DFT results

LuSc₃Nb₄Si₄ in I4mm, #107 by HSE03 (remark: doubtful: it includes the strain energy of another functional's geometry) -> ScNbSi–LuNbSi mixing energy (P4/nmm endmembers as reference) 4.367 meV/atom
LuScNb2Si2 in P4mm by r2SCAN-L (remark: doubtful: it includes the strain energy of another functional's geometry) -> ScNbSi–LuNbSi mixing energy (P4/nmm endmembers as reference) 2.251 meV/atom